Calculated properties

formula; system; theory; result
the transition state of the gas-phase abstraction SnCl2 + CH3 → SnCl + CH3Cl; doublet path; ωB97X-D3(BJ); "Sn-Cl distance (breaking bond) 2.43 Å; Sn-Cl Mayer bond order (breaking bond) 0.85; C-Cl distance (forming bond) 2.17 Å; C-Cl Mayer bond order (forming bond) 0.43"
transition state for gas-phase ligand exchange between SnHCl3 and SiH4 to give SnH2Cl2 and SiH3Cl; singlet PES; ωB97X-D3(BJ); "Sn-Cl distance (breaking bond) 2.58 Å; Sn-Cl Mayer bond order (breaking bond) 0.52; Si-H distance (breaking bond) 1.67 Å; Si-H Mayer bond order (breaking bond) 0.47; Sn-H distance (forming bond) 1.84 Å; Sn-H Mayer bond order (forming bond) 0.45"
metathesis reaction SnCl2 + AlI3 → SnClI + AlClI2 in the gas phase; -; ωB97X-D3(BJ); "Sn-Cl distance (reacting bond in the first reactant) 2.35 Å; Sn-Cl Mayer bond order (reacting bond in the first reactant) 1.01; Hirshfeld charge on the Sn in the first reactant 0.49 e; Al-I distance (reacting bond in the second reactant) 2.43 Å; Al-I Mayer bond order (reacting bond in the second reactant) 1.29; Hirshfeld charge on the Al in the second reactant 0.35 e"
reactant complex (RC) of the protolysis Sn(NH2)Cl(g) + NH3(g) → Sn(NH2)2(g) + HCl(g); 2S+1 = 1; ωB97X-D3(BJ); "Sn-Cl distance (bond that the reaction breaks) 2.43 Å; Sn-Cl Mayer bond order (bond that the reaction breaks) 0.82; H-N distance (bond that the reaction breaks) 1.02 Å; H-N Mayer bond order (bond that the reaction breaks) 0.96; Sn-N distance (bond that the reaction forms) 2.38 Å; Sn-N Mayer bond order (bond that the reaction forms) 0.34"
activated complex in the gas-phase protolytic reaction between SnCl3F and HF that yields SnCl2F2 and HCl; singlet PES; ωB97X-D3(BJ); "Sn-Cl distance (breaking bond) 2.61 Å; Sn-Cl Mayer bond order (breaking bond) 0.56; H-F distance (breaking bond) 1.22 Å; H-F Mayer bond order (breaking bond) 0.36; Sn-F distance (forming bond) 2.05 Å; Sn-F Mayer bond order (forming bond) 0.52"